Calculated properties

When NiPtCoFe (Pm, monoclinic) is calculated with DFT (PBEsol), the average distance from Pt to its 12 nearest neighbors is 2.600 Å. When Pt₃Pd₃Fe₂ (Fmm2, orthorhombic) is calculated with DFT (PBE), the average distance from Pt to its 12 nearest neighbors is 2.752 Å.